- a-InGaZnO4, Zn atom (bonded to 5 O; 2.34 Å from the defect) at interstitial H (charge +1; as a hydroxyl; nearest metals Zn at 2.3 Å, Ga at 2.4 Å, Zn at 2.8 Å, In at 3.0 Å and Ga at 3.1 Å): r²SCAN (remark: not checked against measurements; a learned potential made the glass; the structure isn't a minimum in HSE06; includes a lasting rearrangement of the glass; without the cell's charged background, about 0.2 eV higher per unit of positive charge; with the core hole its sign may differ) initial-state Zn 1s core-level shift (CLS) from the mean Zn binding energy in the defect-free film 0.14 eV, change in the atom's initial-state Zn 1s binding energy on introducing the defect 0.33 eV